Simulation summary

Calculations on Yb2H3Br in P-3m1 with SevenNet-0 (machine-learned potential) yield a lowest optical-branch frequency at the BZ center (negative for an imaginary mode) of 68.47 cm⁻¹.
Calculations on CaSO4 in I41/a with DFT (PBEsol) yield a lowest optical-branch frequency at the BZ center (negative for an imaginary mode) of 143.6 cm⁻¹, a mean electronic dielectric constant ε∞ of 3.008, a polarization-averaged long-wavelength refractive index of 1.734 and a double refraction (ne − no) of -0.016. When CaSO4 (anhydrite, Cmcm) is measured, the electronic permittivity is 2.5 (polycrystal, at optical frequencies) and the size of the birefringence is 0.044 (at 589 nm). When CaSO4 (anhydrite, orthorhombic) is measured, the refractive index is 1.576 (at 589 nm).
With DFT (PBEsol), we obtain for AlCoNiCu in Pmmm a lowest optical-branch frequency at the BZ center (negative for an imaginary mode) of 144.1 cm⁻¹.
Calculations on Na2MgH4 in I4/mmm with DFT (PBEsol) yield a lowest optical-branch frequency at the BZ center (negative for an imaginary mode) of 101.3 cm⁻¹.